Calculated properties

* Cu, (111) facet, 8.4 Å film: rSCAN surface energy per unit area 1.53 J/m^2; vs experiment: Cu (Fm-3m): mean surface energy 1.65 J/m² (solid-vapour)
* ordered Mg0.2Zn0.8Te [R3m, no. 160], (11-20) facet, 6.6 Å film: PET-OMAD-S (machine-learned potential) surface energy per unit area 0.33 J/m^2
* Ag3PS4 [Pmn21], (100) surface, 7.5 Å film: PBEsol surface energy per unit area 0.30 J/m^2
* Al3Ag [Pm-3m, no. 221], (111) facet, 9.4 Å film: RPBE (remark: doubtful: it includes the strain energy of another functional's geometry) surface energy per unit area 0.51 J/m^2
* NaSrP [P-62m, no. 189], (10-10) facet, 20.0 Å film: SevenNet-0 (machine-learned potential) surface energy per unit area 0.53 J/m^2
* delafossite CuInO2 [R-3m, no. 166], (10-10) facet, 5.8 Å film: PET-MAD-S 1.6+D3(BJ) (machine-learned potential) surface energy per unit area 1.66 J/m^2
* PtPdSi2 [Pmn2_1, no. 31], (100) facet, 3.5 Å film: PBE (remark: doubtful: it includes the strain energy of another functional's geometry) surface energy per unit area 1.16 J/m^2
* PbSn4Se5 [I4/mmm, no. 139], (100) facet, 6.3 Å film: PET-OMat-S (machine-learned potential) surface energy per unit area 0.45 J/m^2
* LiSc2Pt [Fm-3m], (110) surface, 9.2 Å film: PBEsol surface energy per unit area 1.38 J/m^2
* GaAlNAs [P3m1], (11-20) surface, 3.6 Å film: r2SCAN (remark: doubtful: it includes the strain energy of another functional's geometry) surface energy per unit area 0.19 J/m^2
* MnFeNi2 [P4/mmm, no. 123], (110) facet, 3.7 Å film: PBE surface energy per unit area 1.99 J/m^2
* NiZnAs2Te2 [Pmn21], (100) surface, 8.7 Å film: PET-OMat-S (machine-learned potential) surface energy per unit area 0.13 J/m^2
* YbBiSb [Amm2, no. 38], (100) facet, 11.4 Å film: PBE surface energy per unit area 0.52 J/m^2
* HfP [Fm-3m, no. 225], (001) facet, 13.1 Å film: PBEsol (remark: doubtful: it includes the strain energy of another functional's geometry) surface energy per unit area 0.97 J/m^2
* HfGa [P-6m2, no. 187], (11-20) facet, 6.2 Å film: r2SCAN (remark: doubtful: it includes the strain energy of another functional's geometry) surface energy per unit area 1.35 J/m^2
* TaWSi4 [Cmmm, no. 65], (010) facet, 16.0 Å film: SevenNet-l3i5 (machine-learned potential) surface energy per unit area 1.48 J/m^2
* Fe2Co3 [I4/mmm], (001) surface, 21.3 Å film: PET-OMat-S (machine-learned potential) surface energy per unit area 2.55 J/m^2
* SiO2 [Pna2_1, no. 33], (010) facet, 7.1 Å film: PBEsol (remark: doubtful: it includes the strain energy of another functional's geometry) surface energy per unit area 2.01 J/m^2; vs experiment: SiO2 (phase not stated): mean surface energy 0.287 J/m²
* θ-TaN, (11-20) facet, 10.3 Å film: r²SCAN+SOC (remark: doubtful: it includes the strain energy of another functional's geometry) surface energy per unit area 3.46 J/m^2
* CaF2-type NiSi2, (111) facet, 6.2 Å film: PBEsol surface energy per unit area 1.26 J/m^2
* Na2CdPb [F-43m], (110) surface, 10.6 Å film: PET-OMat-S (machine-learned potential) surface energy per unit area 0.27 J/m^2
* M-type LuTaO4, (010) facet, 16.3 Å film: SevenNet-0 (machine-learned potential) surface energy per unit area 1.26 J/m^2
* ordered Mg0.5Zn0.5 [C2/m, no. 12], (001) facet, 13.8 Å film: PBE surface energy per unit area 0.73 J/m^2
* ε-Au3In, (100) facet, 9.4 Å film: PBEsol (remark: doubtful: it includes the strain energy of another functional's geometry) surface energy per unit area 0.81 J/m^2
* Ti3Se4 [P63/m], (0001) surface, 7.1 Å film: SevenNet-l3i5 (machine-learned potential) surface energy per unit area 0.68 J/m^2
* FeSb2 [Pnnm, no. 58], (010) facet, 9.6 Å film: r2SCAN (remark: doubtful: it includes the strain energy of another functional's geometry) surface energy per unit area 1.11 J/m^2
* TiGeO4 [Cmmm, no. 65], (010) facet, 12.9 Å film: PBEsol surface energy per unit area 0.92 J/m^2
* ordered Cd0.5Zn0.5S0.75Te0.25 [P3m1, no. 156], (11-20) facet, 6.1 Å film: r2SCAN (remark: doubtful: it includes the strain energy of another functional's geometry) surface energy per unit area 0.25 J/m^2
* Mg4Zn3O7 [C2/m, no. 12], (100) facet, 9.5 Å film: r²SCAN+D3(BJ)-ATM surface energy per unit area 1.64 J/m^2
* ordered In0.25Ga0.5Al0.25Sb [P3m1, no. 156], (11-20) facet, 6.6 Å film: LDA (remark: doubtful: it includes the strain energy of another functional's geometry) surface energy per unit area 0.56 J/m^2
* PbSb2O6-type CaSb2O6, (11-20) facet, 5.3 Å film: PET-MAD-S 1.6 (machine-learned potential) surface energy per unit area 1.41 J/m^2
* ordered Zr0.5Ti0.5Si [Pmn2_1, no. 31], (100) facet, 3.7 Å film: PBEsol surface energy per unit area 2.13 J/m^2